Within vdW-DF-C09, Ca2SiTe4 (space group P21/m) (remark: doubtful: it includes the strain energy of another functional's geometry) is found to have a formation energy of -0.90 eV per atom.
Within LDA, PdTl₂Br₄Cl₂ (space group I4/mmm) (remark: doubtful: it includes the strain energy of another functional's geometry) is found to have a formation energy of -0.83 eV per atom.
Within PBEsol, KIn₃I₄ (space group Cmmm) is found to have a formation energy of -0.80 eV per atom.
Cu₂CdGeSe₃Te (space group Cm) was studied in PBEsol, where its formation energy equals -0.27 eV per atom.
CdBe2S2Se (space group R3m) was studied in PBEsol, where its formation energy equals -0.71 eV per atom.
KLaNb₂O₆ (space group C2/m) was studied in PBEsol, where its formation energy equals -2.67 eV per atom.
ordered Ti₀.₀₆₂₅Zr₀.₉₃₇₅ (space group Pm-3m) was studied in PET-OMat-S (machine-learned potential), where its formation energy equals 0.10 eV per atom.
CaHfPb₂O₆ (space group F-43m) was studied in SevenNet-l3i5 (machine-learned potential), where its formation energy equals -2.01 eV per atom.
Within MACE-MPA-0 (machine-learned potential), Ta2Cu3 (space group I4/mmm) is found to have a formation energy of 0.09 eV per atom.
CuCdGaS₃ (space group Cc) (71% unlike-species pairs, P1 ordering) was studied in r²SCAN+D3(BJ), where its formation energy equals -0.77 eV per atom.
Within PBEsol, IrHgS₄ (space group P2/m) is found to have a formation energy of -0.25 eV per atom.
Within LDA, HfMo₃Se₂Te₆ (space group P3m1) (remark: doubtful: it includes the strain energy of another functional's geometry) is found to have a formation energy of -0.47 eV per atom.
Within PBEsol, AgIn₈Bi₂ (space group C2/m) is found to have a formation energy of 0.03 eV per atom.
Within PBEsol, AgZn₂InSe₄ (space group Pm) is found to have a formation energy of -0.48 eV per atom.
Within r2SCAN, Li2MgSiS2Te2 (space group C2) is found to have a formation energy of -1.02 eV per atom.
Within HSE06, Hf2RuPdP2 (space group I-42d) is found to have a formation energy of -0.97 eV per atom.